Computed values

formula, symmetry, theory, result
ScZr₂Pd, "I4/mmm, #139", DFT (r2SCAN), average QTAIM charge of Sc 1.37 e; average QTAIM charge of Zr 0.18 e; average QTAIM charge of Pd -1.72 e
Na₄WO₅, "P1̄, #2", DFT (r2SCAN), computed minimum direct band gap with spin-orbit coupling 3.87 eV
Sr₂Ni₃ZnAs₄, "P4̄m2, #115", hybrid DFT (HSE06), computed VBM–CBM gap 0.00 eV
CsMnO4, Pnma, DFT (r2SCAN), CBM effective mass 8.80 m₀
Sc2MnAl, P4/mmm, DFT (r2SCAN), bare conduction-electron plasma energy Ep 3.89 eV; smallest principal Drude plasma energy ħω_p 3.26 eV; energy of the lowest-lying plasmon 13.96 eV; solar absorptance αs (opaque) 46 %; visible light transmittance of a 10 nm film 30 %; hyperbolic spectral bandwidth Δ(ħω) 0.00 eV
Ta₂BP, "P6₃/mmc, #194", DFT (r2SCAN), bare conduction-electron plasma energy Ep 3.30 eV; smallest principal Drude plasma energy ħω_p 3.16 eV; energy of the lowest-lying plasmon 21.99 eV; solar absorptance αs (opaque) 48 %; visible light transmittance of a 10 nm film 26 %; hyperbolic spectral bandwidth Δ(ħω) 0.00 eV
PtCu2AuZn4, Pmm2, DFT (r2SCAN), ε1 at 633 nm -15; ε2 at 633 nm 8.0
Sm₃Rh₄Ge₁₃, "Pm3̄n, #223", DFT (r2SCAN), number of 4p electrons per germanium atom in filled states 2.5; barycentre of the filled part of the Ge 4p band referenced to the Fermi energy -3.44 eV
Ca2GaF7, Pnma, hybrid DFT (HSE06), computed VBM–CBM gap 8.87 eV
Ag₂CuTeS₄, "I4̄, #82", DFT (r2SCAN), heat of formation -0.03 eV/atom
Sr2Pt3AuSn4, P-4m2, DFT (r2SCAN), interband ε2 at 3 eV 5.2; interband ε2 at 5 eV 7.0
Mg₁₄FeGa, "Amm2, #38", DFT (r2SCAN), magnetic moment per atom 0.00 μ_B/atom
NdPtSb, "P6₃mc, #186", DFT (r2SCAN), heat of formation -1.26 eV/atom
Ag₃MoCl₈, "C222, #21", r2SCAN+U+rVV10, magnetic moment per atom 0.14 μ_B/atom
ScIn, P4/mmm, DFT (r2SCAN), "CIE 1976 lightness 75; a* value -1; CIELAB b* (+ yellow, − blue) -2; chroma (C*ab) 2"
Nb₄GaAlC₂, "P6̄m2, #187", DFT (r2SCAN), size of the Al NMR quadrupolar coupling CQ 14.8 MHz; highest Al NQR frequency 4.43 MHz; principal EFG component Vzz at the C site 0.13 ×10²¹ V/m²; EFG asymmetry (C) 0.00
Sr₄PtZr₃O₁₂, "P1̄, #2", DFT (r2SCAN), electron density-of-states effective mass 1.2 m₀; effective density of states at the conduction band edge at 300 K 3.4e+19 cm⁻³; energy separation between the two lowest conduction bands 0.18 eV; hole effective mass 2.4 m₀; density of states effective mass of holes 3.9 m₀; Nv at 300 K 2e+20 cm⁻³
Na4FePtO6, C2, r2SCAN+U, average Bader volume of Na 7.6 Å³; average Bader volume of Fe 7.8 Å³; average Bader volume of Pt 12.4 Å³; average Bader volume of O 13.7 Å³
MnAuAl2, P4/mmm, DFT (r2SCAN), d(log moment)/d(log volume) 0.93; inverse volume compressibility 120 GPa
Ca₃Cu₂Zn₂P₄, "P3̄m1, #164", DFT (r2SCAN), principal EFG component Vzz at the Cu site 11.5 ×10²¹ V/m²; EFG asymmetry (Cu) 0.00; size of the Cu NMR quadrupolar coupling CQ 60.9 MHz; highest Cu NQR frequency 30.5 MHz; principal EFG component Vzz at the Zn site 1.68 ×10²¹ V/m²; EFG asymmetry (Zn) 0.00
C10H16Cl4CoN6O2, C2/c, r2SCAN+rVV10, average Bader volume of Co 12.2 Å³; average Bader volume of C 8.0 Å³; average Bader volume of O 17.5 Å³; average Bader volume of N 13.3 Å³; average Bader volume of H 4.6 Å³; average Bader volume of Cl 31.3 Å³
ThPtSi, I41md, DFT (r2SCAN), principal EFG component Vzz at the Th site -8.13 ×10²¹ V/m²; EFG asymmetry (Th) 0.45; size of the Th NMR quadrupolar coupling CQ 611 MHz; highest Th NQR frequency 177 MHz; principal EFG component Vzz at the Si site 0.80 ×10²¹ V/m²; EFG asymmetry (Si) 0.76
RbPuTe4, P4/nbm, r2SCAN+rVV10, volume 35.9 Å³ per atom
Ag₂ZnNiF₆, "P1̄, #2", r2SCAN+U, hole effective mass at 18° from [101] 6.9 m₀; hole effective mass at 11° from [110] 9.6 m₀; hole effective mass at 15° from [011] 16 m₀
Ta₃V₈Ir, "R3m, #160", DFT (r2SCAN), average QTAIM charge of Ta 0.39 e; average QTAIM charge of V 0.10 e; average QTAIM charge of Ir -1.97 e
Y2NiRu3, R-3m, DFT (r2SCAN), volume-normalised absorption cross-section of a small spherical particle in water over 400–700 nm 12 μm²/μm³; volume-normalised absorption cross-section of a small spherical particle in water over 700–1350 nm 2.5 μm²/μm³
Ba₄YFe₃O₁₂, "P1̄, #2", hybrid DFT (HSE06), largest absolute integrated magnetization in any Fe atomic sphere 3.16 μ_B; largest absolute integrated magnetization in any O atomic sphere 0.21 μ_B
CeVBr₆, "C2/m, #12", r2SCAN+U+rVV10, heat of formation -1.52 eV/atom
Fe₃Pt, "Fm3̄m, #225", DFT (r2SCAN), interband ε2 at 3 eV 11; interband ε2 at 5 eV 5.9
MnV₄O₁₂, "C2, #5", hybrid DFT (HSE06), computed minimum direct band gap 2.95 eV
SbTeI, "C2/m, #12", r2SCAN+rVV10 shifted to the HSE06 gap, computed onset energy in excess of the band gap Eg 0.47 eV; direct absorption onset at α = 10 μm⁻¹ 2.06 eV; absorption coefficient at 589 nm from direct transitions 12 per μm; ideal solar cell efficiency for a 0.5 μm thick absorber with direct absorption only 19.0 %
PbNi₂GeO₆, "R3, #146", r2SCAN+U, Ni spin moment magnitude (with SOC) 1.67 μ_B